Calculations on the etch step (*Si)2(*SiH)SiCl + HF(g) → (*Si)2SiClF + *SiH2 (HF breaking the Si-Si dimer bond) on Si(100)-(2×1), with one H on each dimer atom (1.18 nm² cell) with r²SCAN+rVV10 yield a Si-F distance at the transition state (a bond that the reaction forms) of 2.01 Å, a Si-H distance at the transition state (a bond that the reaction forms) of 1.92 Å, a scissile F–H bond length in the transition structure of 1.06 angstrom, a TS bond distance of the Si–Si bond cleaved in the reaction of 2.94 angstrom and a lower limit on the imaginary-mode frequency νi at the saddle point of 503 cm-1. Calculations on the etch step (*O)3Si(OH) + HF(g) + H2O(g) → (*O)3SiF + H2O(g) + H2O(g) (HF replacing OH, with H2O as the proton's relay) on amorphous SiO2 with 4.1 OH per nm² (at a site where one Si atom starts bonded to O at 1.60, O at 1.63, O at 1.64, O at 1.64 Å, 1.45 nm² cell) with r²SCAN+rVV10 (remark: one patch of a glass that a learned potential made; one site of one small amorphous model; the surface is metastable, as it has a lower form) yield an interatomic Si-F distance in the activated complex (bond made by the reaction) of 1.76 angstrom, a O-H distance at the transition state (a bond that the reaction forms, shorter of two) of 1.04 Å, a O-H distance at the transition state (a bond that the reaction forms, longer of two) of 1.68 Å, a r(F-H) at the TS, bond broken of 1.44 angstrom, a r(O-H) at the TS, bond broken of 1.01 angstrom and a r(Si-O) at the TS, bond broken of 1.70 angstrom.